Calculated properties

## the aqueous cleavage of the In-O bond of In(OH)2(H2O)-OZn(OH)(H2O)2 (a cluster model of an oxide of In, Ga, Zn or Sn, such as IGZO or ITO) by HF with H3O⁺, 3 further explicit waters, etchant at 1 mol/L, its parts already together, an alternative to the lowest path found, a path on which the metal first binds the new group
ωB97M-V/C-PCM//B3LYP-D4 results
remark: this method missed its lab check; the metal has fewer neighbors than in many solids, so may react far more easily than its film; the metal may hold too few waters; ωB97M-V's barriers on metals are below measured ones; forms with a further bridge, which can be much lower, were left out
overall free-energy barrier ΔG‡ (25 °C, largest climb from the reactants or any earlier minimum): 44.3 kJ mol⁻¹

## the aqueous cleavage of the B-O bond of B(OH)2-OSi(OH)3 (a cluster model of borosilicate glass) by F⁻ with NH4⁺, 3 further explicit waters, etchant at 1 mol/L, its parts already together, associative path
ωB97M-V/C-PCM//B3LYP-D4 results
remark: this method missed its lab check
overall free-energy barrier ΔG‡ (25 °C, largest climb from the reactants or any earlier minimum): 59.3 kJ mol⁻¹
log10 of the Eyring rate constant per bond (s⁻¹) at 25 °C and 1 M preassociated etchant: 2.4